DFT results

With DD-PBE0 on HSE06 geometries, we obtain for tungsten substituting for hafnium in HfO2 in Pca2_1 (charge -2, spin 1, about C1 symmetry, nucleus: O with 3 Hf at 2.02 to 2.76 Å and 1 W at 2.09 Å, 2.09 Å from the atom with the most spin) (remark: this charge is never the stable one; the electron may be partly the host's own) an isotropic hyperfine interaction with the oxygen-17 nucleus of 1.88 MHz, an electron–nuclear dipolar coupling constant T for ¹⁷O (A∥ = A_iso + 2T) of 2.56 MHz, a nuclear quadrupole coupling constant of ¹⁷O of -2.59 MHz and a ∫(ρ↑ − ρ↓) dV over the atom's Voronoi cell of 0.069 electrons.